PET-OMat-S (machine-learned potential) run on monoclinic BaCoSeSO₈ (Cm, monoclinic) finished: bulk modulus = 46 GPa
PET-MAD-S 1.6 (machine-learned potential) run on rhombohedral Sc₄Ru₂ZnGa (R3̄m, rhombohedral) finished: bulk modulus = 105 GPa